Calculated properties

## TiN(111) + 1 ML O (next-layer N sites) + 1/3 ML H (on O), reaction O-H* + Ru(tmm)(CO)3 → O-Ru(CO)3(tmm·H)* (Ru(tmm)(CO)3 = tricarbonyl(trimethylenemethane)ruthenium), 0.93 nm² surface unit cell
optB88-vdW//r²SCAN+rVV10 results
remark: r2SCAN+rVV10 missed its lab check on barriers; a structure isn't fully relaxed; the saddle may be that of another motion
activation energy E_a referenced to the adsorbed state: 1.44 eV
apparent activation energy relative to the separated reactants: 0.63 eV

## Si(100)-(2×1), with one H on each dimer atom, reaction HfI4 → HfI3* + I* (opening one of the surface's Si-Si bonds), 1.18 nm² cell
optB88-vdW//r²SCAN+rVV10 results
remark: r2SCAN+rVV10 missed its lab check on barriers; a lower path may exist
activation energy E_a referenced to the adsorbed state: 2.26 eV
apparent activation energy relative to the separated reactants: 1.63 eV

## a-SiO2 with 4.1 OH/nm², etch step (*O)3SiF + HF(g) + H2O(g) → (*O)2SiF2 + *OH + H2O(g) (HF breaking the Si-O back bond, with H2O as the proton's relay), one Si at the site coordinated before the step to F at 1.59 Å and O at 1.60, 1.62 and 1.63 Å, 1.45 nm² simulation cell
HSE06-D3(BJ)//r²SCAN+rVV10 results
remark: r2SCAN+rVV10 missed its lab check on barriers; a higher saddle may lie on the way; one patch of a glass that a learned potential made; one site of one small amorphous model; the reference surface relaxed to a lower form; the surface is metastable, as it has a lower form
activation energy E_a, referenced to the adsorbed state: 0.78 eV
E_TS relative to the separated reactants: -0.49 eV
barrier for the reverse step, starting from the adsorbed products: 1.10 eV

## hydroxylated beta-Ga2O3 (010) surface with 5.8 terminal and 5.8 bridging OH groups per square nanometre, reaction O-H* + SnCl4 → O-SnCl3* + HCl (first ligand exchange), surface cell area 1.37 nm²
RPBE//r²SCAN+rVV10 results
remark: r2SCAN+rVV10 missed its lab check on barriers; the saddle covers only part of the step
E_a (relative to the adsorbed state): 1.30 eV
TS energy vs. separated reactants: 1.11 eV
ΔE‡_rev (adsorbed products): 0.17 eV
overall barrier height, largest energy difference between any state and a later, higher one, counting desorption: 1.30 eV

## 2×1-reconstructed clean Ge(001), reaction PH3(g) → PH2* + H* (dissociative adsorption; PH2 goes to the Ge atom and H to the Sn atom) at the two atoms of one dimer (bare Ge and bare Sn), surface cell area 2.56 nm²
RPBE//r²SCAN+rVV10 results
remark: r2SCAN+rVV10 missed its lab check on barriers
E_a (relative to the adsorbed state): 1.10 eV
TS energy vs. separated reactants: 0.68 eV
reverse barrier: 1.14 eV

## silicon oxycarbide (amorphous, 9 at% C, 0 at% H, model formula Si42C10O64), reaction Si-O + NH3 → Si-NH2 + H-O of one molecule with one Si-O bond, at the bond with the lowest-energy activated complex found
r²SCAN+rVV10 results
remark: barely checked against measurements; the glass is a bond-switching model; probably about 0.2 eV too low, to judge by coupled cluster on molecules; includes the molecule's move from another atom, where it may react more easily
activation barrier ΔE‡ referenced to the molecule's most stable precursor state at the bond: 0.74 eV

## otherwise clean Si(001)-2×1, reaction GeH3* → GeH2* + H* (decomposition of an adsorbed fragment; the group's H moves to a surface Si atom that is three or more bonds from its site, and its Ge atom bonds to a surface Si atom that is two bonds from its site) at the two atoms of one dimer (Si-GeH3 and Ge-H), 2.36 nm² cell
rev-vdW-DF2//r²SCAN+rVV10 results
remark: r2SCAN+rVV10 missed its lab check on barriers; a bare dimer is flat rather than buckled in some state; a lower path may exist; a spin crossing wasn't calculated; a structure isn't fully relaxed; other bonds change too; the saddle covers only part of the step
activation energy E_a: 0.82 eV

## clean GaN(0001)-(2×2) with Ga adatoms, reaction NH3(g) → NH2* + H* (dissociative adsorption; NH2 goes to the Ga rest atom and H to the Ga adatom) at an adatom and the nearest rest atom (bare Ga and bare Ga), surface cell area 1.05 nm²
RPBE//r²SCAN+rVV10 results
remark: r2SCAN+rVV10 missed its lab check on barriers
E_a (relative to the adsorbed state): 1.20 eV
TS energy vs. separated reactants: 0.17 eV
reverse barrier: 0.73 eV

## β-Si3N4(0001) with 6.0 NH2 and 6.0 NH per nm², reaction N-H* + SiMe3(OMe) → N-SiMe3* + MeOH (first ligand exchange), 1.50 nm² cell
ωB97M-V//r²SCAN+rVV10 with a CCSD(T) cluster correction results
remark: r2SCAN+rVV10 missed its lab check on barriers
E_a (relative to the adsorbed state): 1.54 eV
TS energy vs. separated reactants: 1.02 eV
ΔE‡_rev (adsorbed products): 1.13 eV
overall barrier height, largest energy difference between any state and a later, higher one, counting desorption: 1.54 eV

## clean copper (111) surface, reaction CH3O3S* → CH3O2S* + O* at a full inhibitor layer of methanesulfonic acid (bound by MeSO3H → CH3SO3* + ½ H2; 5.4 per nm²), 1.48 nm² surface unit cell
RPBE//r²SCAN+rVV10 results
remark: r2SCAN+rVV10 missed its lab check on layers' densities and losses; other bonds change too; the initial surface has a lower form
reaction barrier: 1.62 eV

## a-Al2O3 (7.2 OH/nm²), reaction OH* + aniline → NHPh* + H2O, 1.11 nm² surface unit cell
rev-vdW-DF2//r²SCAN+rVV10 results
remark: r2SCAN+rVV10 missed its lab check on barriers; one patch of a glass that a learned potential made; the slab has a lower form
activation energy E_a referenced to the adsorbed state: 1.55 eV
apparent activation energy relative to the separated reactants: 0.23 eV

## Cl-covered Si(001)-2×1, with one P atom just under the site, reaction H(g) + Cl* → HCl(g) (abstraction by a radical) at a surface Si atom, 2.36 nm² cell
HSE06-D3(BJ)//r²SCAN+rVV10 results
remark: r2SCAN+rVV10 missed its lab check on barriers; its electronic state is in doubt
E_a (relative to the adsorbed state): 0.36 eV
TS energy vs. separated reactants: 0.35 eV
ΔE‡_rev (adsorbed products): 1.76 eV
overall barrier height, largest energy difference between any state and a later, higher one, counting desorption: 0.36 eV

## native oxide of molybdenum, modeled as amorphous MoO3 with 4.1 OH per nm², reaction Hf(OiPr)4 → Hf(OiPr)3* + OiPr* (Hf(OiPr)4 = tetraisopropoxohafnium), 1.46 nm² surface unit cell
r²SCAN+rVV10 results
remark: this method missed its lab check on barriers; from a constrained structure, not a true saddle; includes a rearrangement of the surface; one patch of a glass that a learned potential made
activation energy E_a referenced to the adsorbed state: 0.33 eV

## clean strained Si(001)-(2×1), ε_∥ = −1.5%, reaction C (adatom) + Si (top layer) → C (top layer) + Si (adatom) (an adatom's exchange into the top layer), surface cell area 2.29 nm²
rev-vdW-DF2//r²SCAN+rVV10 results
remark: not checked against measurements
activation energy E_a: 0.94 eV
reverse barrier: 1.48 eV

## Ge(001)-2x1:H, reaction SiCl2(g) + H* → SiHCl2* (insertion in a surface bond) at a surface Ge atom, surface cell area 2.56 nm²
ωB97M-V//r²SCAN+rVV10 with a CCSD(T) cluster correction results
remark: not checked against measurements
E_a (relative to the adsorbed state): 0.79 eV
TS energy vs. separated reactants: 0.21 eV
reverse barrier: 2.34 eV
effective energy barrier (largest climb from any state to any later state on the path): 0.79 eV

## Cl-terminated (-111) surface of monoclinic HfO2 with 9.2 Cl atoms per nm², ligand transfer Cl* + BBr3 → Br* + BClBr2, which hands Br to a top Hf atom (originally bonded to 4 O and 3 Cl), surface unit cell of 1.31 nm²
HSE06-D3(BJ)//r²SCAN+rVV10 results
remark: r2SCAN+rVV10 missed its lab check on barriers; a lower path may exist; includes the strain of a crowded layer
activation energy E_a, referenced to the adsorbed state: 1.48 eV
E_TS relative to the separated reactants: 0.94 eV
maximum energy climb along the path through desorption, from any state to a later one: 1.48 eV